r²SCAN gives a Ga atom (bonded to 4 O; 3.49 Å from the defect) at an O vacancy holding one H (charge +1; as H on metal; the missing O was bonded to 1 Ga and 2 Zn; nearest metals Zn at 2.1 Å, Ga at 2.2 Å, Zn at 2.5 Å, Zn at 3.3 Å and Ga at 3.8 Å) in amorphous InGaZnO4 of low density (5.53 g/cm³) (remark: not checked against measurements; a learned potential made the glass; includes a lasting rearrangement of the glass; without the cell's charged background, about 0.2 eV higher per unit of positive charge; with the core hole its sign may differ) an initial-state Ga 1s binding-energy shift (relative to its element's mean in the defect-free film) of 0.20 eV and an initial-state Ga 1s binding-energy shift (relative to the same atom without the defect) of 0.26 eV.
r²SCAN predicts that a Ga atom (bonded to 5 O; 2.70 Å from the defect) at interstitial H (charge +1; as a hydroxyl; nearest metals Zn at 2.6 Å, Ga at 2.7 Å, Zn at 2.8 Å, Zn at 2.8 Å and In at 2.9 Å) in amorphous 5:1:6 indium-gallium-zinc oxide (remark: not checked against measurements; a learned potential made the glass; without the cell's charged background, about 0.2 eV higher per unit of positive charge; with the core hole its sign may differ) has an initial-state Ga 1s binding-energy shift (relative to its element's mean in the defect-free film) of 0.52 eV and an initial-state Ga 1s binding-energy shift (relative to the same atom without the defect) of 0.40 eV.
r²SCAN gives a Ga atom (bonded to 5 O; 2.93 Å from the defect) at interstitial H (charge -1; as a hydroxyl; nearest metals Ga at 2.3 Å, Ga at 2.5 Å, In at 2.7 Å, Ga at 2.9 Å and In at 3.1 Å) in a-InGaO (In:Ga = 1:2) (remark: not checked against measurements; a learned potential made the glass; metals trap two of the electrons, and in HSE06 such forms are almost never as stable as charge +1; without the cell's charged background, about 0.2 eV higher per unit of positive charge; with the core hole its sign may differ) an initial-state Ga 1s binding-energy shift (relative to its element's mean in the defect-free film) of -0.31 eV and an initial-state Ga 1s binding-energy shift (relative to the same atom without the defect) of 0.00 eV.
r²SCAN predicts that a Ga atom (bonded to 4 O; 2.59 Å from the defect) at interstitial H (charge -1; as a hydroxyl; nearest metals Ga at 2.4 Å, Ga at 2.5 Å, Ga at 2.5 Å, Ga at 2.6 Å and Ga at 2.7 Å) in amorphous Ga2O3 (remark: not checked against measurements; a learned potential made the glass; metals trap two of the electrons, and in HSE06 such forms are almost never as stable as charge +1; includes a lasting rearrangement of the glass; without the cell's charged background, about 0.2 eV higher per unit of positive charge; with the core hole its sign may differ) has an initial-state Ga 1s binding-energy shift (relative to its element's mean in the defect-free film) of 0.63 eV and an initial-state Ga 1s binding-energy shift (relative to the same atom without the defect) of 0.05 eV.
r²SCAN gives a Ga atom (neighbours O at 1.89, 1.94, 1.94, 1.95 and 2.13 Å; nearest metal Zn at 2.80 Å; 1.7 Å from the defect) at an O vacancy (charge +2; the missing O was bonded to 2 Ga and 1 Zn; nearest metals Ga at 1.7 Å, Zn at 1.9 Å, Ga at 1.9 Å, Zn at 3.3 Å and In at 3.3 Å) in amorphous 1:1:2 indium-gallium-zinc oxide (remark: not checked against measurements; a learned potential made the glass; the structure isn't a minimum in HSE06; includes a lasting rearrangement of the glass; without the cell's charged background, about 0.2 eV higher per unit of positive charge; with the core hole its sign may differ) an initial-state Ga 1s binding-energy shift (relative to its element's mean in the defect-free film) of 0.56 eV and an initial-state Ga 1s binding-energy shift (relative to the same atom without the defect) of 0.77 eV.
r²SCAN predicts that a Ga atom (bonded to 4 O; 3.14 Å from the defect) at interstitial H (charge +1; as a hydroxyl; nearest metals Zn at 2.4 Å, Zn at 2.5 Å, Zn at 2.7 Å, Ga at 3.1 Å and Ga at 3.1 Å) in amorphous 1:2:1 indium-gallium-zinc oxide (remark: not checked against measurements; a learned potential made the glass; without the cell's charged background, about 0.2 eV higher per unit of positive charge; with the core hole its sign may differ) has an initial-state Ga 1s binding-energy shift (relative to its element's mean in the defect-free film) of 0.28 eV and an initial-state Ga 1s binding-energy shift (relative to the same atom without the defect) of 0.09 eV.
r²SCAN predicts that a Ga atom (bonded to 6 O; 3.63 Å from the defect) at interstitial H (charge +1; as a hydroxyl; nearest metals Ga at 2.3 Å, Ga at 2.3 Å, Ga at 2.5 Å, Ga at 2.9 Å and In at 3.2 Å) in a-InGaO (In:Ga = 1:1) (remark: not checked against measurements; a learned potential made the glass; without the cell's charged background, about 0.2 eV higher per unit of positive charge; with the core hole its sign may differ) has an initial-state Ga 1s binding-energy shift (relative to its element's mean in the defect-free film) of 0.10 eV and an initial-state Ga 1s binding-energy shift (relative to the same atom without the defect) of 0.18 eV.
r²SCAN gives a Ga atom (bonded to 4 O; 3.57 Å from the defect) at an O vacancy (charge +2; the missing O was bonded to 1 Ga and 2 Zn; nearest metals Zn at 2.0 Å, Ga at 2.1 Å, Zn at 2.3 Å, In at 3.5 Å and Ga at 3.6 Å) in amorphous 4:2:3 indium-gallium-zinc oxide (remark: not checked against measurements; a learned potential made the glass; without the cell's charged background, about 0.2 eV higher per unit of positive charge; with the core hole its sign may differ) an initial-state Ga 1s binding-energy shift (relative to its element's mean in the defect-free film) of -0.10 eV and an initial-state Ga 1s binding-energy shift (relative to the same atom without the defect) of 0.52 eV.
r²SCAN gives a Ga atom (bonded to 5 O; 2.53 Å from the defect) at interstitial H (charge +1; as a hydroxyl; nearest metals Ga at 2.2 Å, Ga at 2.5 Å, Ga at 2.7 Å, In at 2.8 Å and Ga at 3.3 Å) in amorphous 2:2:1 indium-gallium-zinc oxide (remark: not checked against measurements; a learned potential made the glass; without the cell's charged background, about 0.2 eV higher per unit of positive charge; with the core hole its sign may differ) an initial-state Ga 1s binding-energy shift (relative to its element's mean in the defect-free film) of 0.00 eV and an initial-state Ga 1s binding-energy shift (relative to the same atom without the defect) of 0.08 eV.
r²SCAN predicts that a Ga atom (bonded to 4 O; 3.21 Å from the defect) at an O vacancy holding one H (charge +1; as H on metal; the missing O was bonded to 1 Ga and 3 Zn; nearest metals Zn at 1.7 Å, Zn at 1.8 Å, Zn at 2.6 Å, Ga at 3.2 Å and Ga at 3.2 Å) in a-GaZnO (Ga:Zn = 1:1) (remark: not checked against measurements; a learned potential made the glass; includes a lasting rearrangement of the glass; without the cell's charged background, about 0.2 eV higher per unit of positive charge; with the core hole its sign may differ) has an initial-state Ga 1s binding-energy shift (relative to its element's mean in the defect-free film) of 0.56 eV and an initial-state Ga 1s binding-energy shift (relative to the same atom without the defect) of 0.77 eV.
r²SCAN predicts that a Ga atom (bonded to 4 O; 2.47 Å from the defect) at interstitial H (charge +1; as a hydroxyl; nearest metals Ga at 2.5 Å, Zn at 2.6 Å, Zn at 2.6 Å, Zn at 2.7 Å and Zn at 2.7 Å) in amorphous 1:3:2 indium-gallium-zinc oxide (remark: not checked against measurements; a learned potential made the glass; without the cell's charged background, about 0.2 eV higher per unit of positive charge; with the core hole its sign may differ) has an initial-state Ga 1s binding-energy shift (relative to its element's mean in the defect-free film) of 0.34 eV and an initial-state Ga 1s binding-energy shift (relative to the same atom without the defect) of 0.46 eV.
r²SCAN gives a Ga atom (bonded to 4 O; 2.97 Å from the defect) at interstitial H (charge -1; as a hydroxyl; nearest metals Ga at 2.3 Å, Zn at 2.8 Å, Ga at 3.0 Å, Ga at 3.1 Å and Ga at 3.1 Å) in amorphous Ga-Zn oxide (Ga:Zn = 5:1) (remark: not checked against measurements; a learned potential made the glass; metals trap two of the electrons, and in HSE06 such forms are almost never as stable as charge +1; without the cell's charged background, about 0.2 eV higher per unit of positive charge; with the core hole its sign may differ) an initial-state Ga 1s binding-energy shift (relative to its element's mean in the defect-free film) of -0.08 eV and an initial-state Ga 1s binding-energy shift (relative to the same atom without the defect) of 0.00 eV.